Computed values

## ZrMo3S5Te3 [P3m1]
rVV10 results
density of states within about 0.4 eV of the Fermi level: 0.298 states/eV per atom
spin polarisation near the Fermi level: 9.82 %
largest spin moment on one atom: 0.175 μB

## CoIrTa [P6₃/mmc, hexagonal]
PBEsol+DMFT results
largest lasting moment of a d shell in the paramagnet: 0.205 μB
largest instantaneous moment of a d shell: 1.415 μB
mass enhancement of the quasiparticles: 1.252

## AuNiAg₂ [Cmmm, orthorhombic]
r2SCAN results
volume: 15.6 Å³ per atom

## Al₄Cu₄WTa₃ [Cm, monoclinic], neutral missing tantalum atom (next to 7 Al, 5 Cu and 4 Ta), relative to the pure elements, supercell of 36 atoms
LDA results
remark: doubtful: it includes the strain energy of another functional's geometry
defect formation energy: 3.64 eV

## MoZnF₆ [R-3, rhombohedral], (11-20) surface, slab thickness = 13.0 Å
r2SCAN+rVV10 results
electron affinity: 6.11 eV

## ordered Cd₀.₂Hg₀.₂Zn₀.₆Te [R3m, rhombohedral], (11-20) surface, slab thickness = 6.6 Å
PBEsol results
electron affinity: 3.75 eV

## SnCoFe₂N [P4/mmm, tetragonal], neutral cobalt on the tin site, 30-atom host supercell
HSE06 results
density of states within about 0.4 eV of the Fermi level: 0.250 states/eV per atom
spin polarisation near the Fermi level: -24.34 %
net spin moment of the cell: 40.19 μB
largest spin moment on one atom: 2.579 μB

## AlGaAu₂Ca [P4/nmm, tetragonal], (100) surface, slab thickness = 8.6 Å
HSE06 results
remark: doubtful
work function: 4.01 eV

## Ag5Cu4 [Fmm2], (010) surface, 5.9 Å film
r2SCAN results
surface energy: 1.08 J/m²

## BeNaP [P-6m2, hexagonal]
HSE06 results
theoretical band gap: 1.31 eV

## InScTe₂ [R-3m, rhombohedral]
PET-MAD-S 1.6 (machine-learned potential) results
energy of formation: -1.02 eV per atom

## ThFeH6 [R-3m]
PBEsol results
theoretical widest gap near the Fermi level: 1.269 eV
theoretical gap between filled and empty levels: 1.269 eV

## VTi₂WO₈ [Cmmm, orthorhombic]
PBEsol results
remark: not the ground state
lowest optical phonon at the zone centre (negative if imaginary): 109.4 cm⁻¹

## GdBiO4 [P21/c]
PBEsol results
shear modulus (Hill average): 58.88 GPa
Young's modulus (Hill average): 152.4 GPa
largest spin moment on one atom: 6.851 μB
Poisson's ratio (Hill average): 0.294
longitudinal speed of sound in a polycrystal: 4.807 km/s
transverse speed of sound in a polycrystal: 2.595 km/s

## paratellurite (tellurium dioxide), tellurium-site gallium, site fraction 1/8
r2SCAN results
net spin moment of the cell: 1 μB
largest spin moment on one atom: 0.126 μB

## Al₂SrTe₄ [P4/nbm, tetragonal]
TASK results
theoretical band gap: 2.88 eV

## Zn₂PBr [P-4m2, tetragonal], bromine-site sulfur, site fraction 1/8
WC results
remark: doubtful: it includes the strain energy of another functional's geometry
substitution energy: 0.67 eV

## GaCuHf₂ [Fm-3m, cubic], (110) surface, slab thickness = 4.6 Å
PBEsol results
work function: 4.23 eV

## InRh₃ [I4/mmm, tetragonal], rhodium-site nickel (site 2 of 2), x_Ni = 16.7%
LDA results
remark: doubtful: the smearing may have much effect on the result
net spin moment of the cell: 0.000 μB
largest spin moment on one atom: 0.000 μB

## PbCaBa [Pnma, orthorhombic], (001) surface, slab thickness = 9.6 Å
r2SCAN results
electron affinity: 2.08 eV

## scandium monoselenide (ScSe) [P6₃/mmc, hexagonal], neutral missing selenium atom (site 2 of 2), Sc-rich limit, 32-atom supercell
SevenNet-0 (machine-learned potential) results
defect formation energy: 0.75 eV

## ferroelectric LiNbO3 [R3c], Si substituting for Li, 12.5% Si
PBEsol results
remark: doubtful: the moment doesn't fit the electron count, so bands are partly filled on this k-mesh
net spin moment of the cell: 1.539 μB
largest spin moment on one atom: 0.133 μB

## SiGe [R3m], neutral Ge-on-Si antisite (site 5 of 8), 48-atom cell
r2SCAN results
mean outward shift of the defect site's first shell of neighbours: 0.039 Å
largest shift of a host atom: 0.042 Å

## ordered Cs₀.₅K₀.₅CdP [P-3m1, trigonal], (11-20) surface, slab thickness = 4.4 Å
LDA results
remark: doubtful: it includes the strain energy of another functional's geometry
surface energy: 0.46 J/m²

## Zn₆MgO₇ [R3m, rhombohedral], neutral missing zinc atom (site 3 of 6), 42-atom host supercell
PBEsol+D3 results
remark: doubtful: the moment doesn't fit the electron count, so bands are partly filled on this k-mesh
net spin moment of the cell: 1.87 μB
largest spin moment on one atom: 0.396 μB

## Ni₄Pt₂FeMn [C2/m, monoclinic]
r2SCAN results
lattice constant a: 5.414 Å
lattice constant b: 5.414 Å
lattice constant c: 7.335 Å

## CrMo₃ [P4/mmm, tetragonal], (110) surface, slab thickness = 4.3 Å
vdW-DF3-opt2 results
remark: doubtful
density of states within about 0.2 eV of the Fermi level: 1.184 states/eV per atom

## CaPdIn5 [P4/mmm], neutral In-on-Ca antisite, 28-atom cell, from the pure elements
PET-OMat-S (machine-learned potential) results
defect formation energy: 2.11 eV

## GeSSe [P21/c]
LDA results
mean electron mass: 0.77 electron masses

## modified-fluorite ruthenium oxide, oxygen-site sulfur, site fraction 1/32
TM results
density of states within about 0.4 eV of the Fermi level: 0.535 states/eV per atom

## Al₁₀CuIrW₄ [P4/mmm, tetragonal], neutral iridium on the tungsten site (site 1 of 3), relative to the pure elements, supercell of 32 atoms
PBEsol results
defect formation energy: -1.08 eV

## TaHfS₂Te₂ [P3m1, trigonal], tellurium-site bromine (next to 3 Ta), x_Br = 25%
r2SCAN+D3(BJ) results
lattice constant a: 3.624 Å
lattice constant c: 12.69 Å
mean distance from the doped site to its 3 nearest neighbours: 2.741 Å
change in volume per atom: -2.150 %